At the hybrid DFT (HSE06) level, a near-interface oxygen vacancy in the a-Al$_2$O$_3$/ZnO(11$\bar{2}$0) stack (5.5 Å into the ZnO from interface 1, at a site bonded to 4 Zn) (remark: one site in one model; this method missed its lab check) shows a one third of the trace of the 67Zn hyperfine tensor A, atom with the most spin, charge state +1 of 99.0 MHz.